Crystal; Space group; Theory; Direction-averaged hole mass mh (harmonic mean) [m_0]; ΔE_mix vs. P1̄ Y₄Zr₃O₁₂ and P1̄ Y₄Hf₃O₁₂ [meV/atom]
Y4HfZr2O12; P-1; PBEsol; 1.936; -3.120